| Crystal | Symmetry | Case | measured | Theory | Theoretical energy band gap [eV] |
|---|---|---|---|---|---|
| RbKNb2O6 | Amm2 | - | - | SCAN0 | 4.8 |
| HfRhPtZn intermetallic | I-4m2 | - | - | rSCAN | 0.0 |
| C26H8Br2F14N2O4 | P-1 | 0.5 GPa | - | HSE06+D3 | 2.5 |
| MgZn3S2Se2 | Pmm2 | - | - | HSE12s | 3.0 |
| Ta3W2Co intermetallic | Cmmm | fixed Ta3W2Mo cell | - | BEEF-vdW | 0.0 |
| TaCr2BC | Pmc21 | fixed TaMo2BC cell | - | HSE06 | 0.0 |
| gold indium antimonide Au3InSb2 | Cmcm | uniaxial strain ∥ [100]: +2%, transverse dimensions constant | - | HSE06 | 0.0 |
| La2PdPtGa4Al8 | I4/mmm | - | - | AM05 | 0.0 |
| Sn2Ge2SeTe3 | Pm | under uniaxial strain of -0.8% in the [010] direction | - | r2SCAN0 | 1.5 |
| C6H8N2O2 | P21/c | - | - | r2SCAN+D4 | 2.5 |
| 1T-VSeS | P3m1 | - | - | r2SCAN+rVV10 | 0.0 |
| gamma-TiAl | - | - | TiAl (phase not stated): band gap 0 eV (metallic, no gap) | PBEsol | 0.0 |